Pt-Au compound PtAu (P4/nmm, tetragonal), (101) slab, d_slab = 10.6 Å by HSE06 (remark: doubtful: it includes the strain energy of another functional's geometry) => surface formation energy 1.27 J/m^2